Computed values

PBEsol on r2SCAN+rVV10 geometries run on substrate-free ZrO₂ film 6 cation layers thick, cut parallel to the (101) plane of the tetragonal P42/nmc crystal, bare slab with 2 Ga replacing Zr in the second cation layer and 1 oxygen vacancy per 45 Å² in-plane cell, indices in the 3.6 × 3.6 × 5.2 Å basis (remark: not checked against measurements) finished: dopant solution energy per Ga atom, β-Ga₂O₃ consumed and monoclinic ZrO₂ released = 0.503 eV per Ga, doping-induced change in the vacuum level difference (dopant-side surface minus opposite surface) = -0.20 eV